Computed values

[DFT (r2SCAN)] Nb2PdRu (space group #123), 99Ru Mössbauer effect: isomer shift against Ru metal (Ru) = 0.14 mm/s, quadrupole coupling (Ru) = 0.59 mm/s, field gradient Vzz (Ru) = 7.64 ×10²¹ V/m², field gradient's asymmetry (Ru) = 0.00
[DFT (r2SCAN)] AgAl5LaNi (space group #44): nearest neighbours (Ni–Al) = 2.29 Å, nearest neighbours (Ag–Al) = 2.49 Å, nearest neighbours (La–Ni) = 3.20 Å